Computed values

formula; symmetry; system; functional; density of states within about 0.4 eV of the Fermi level [states/eV per atom]; spin polarisation near the Fermi level [%]; net spin moment of the cell [μB]; largest spin moment on one atom [μB]
TaCo2Al; Fm-3m; Mo substituting for Ta, 1 in 8; r2SCAN meta-GGA; 0.198; 96.99; 17; 1.240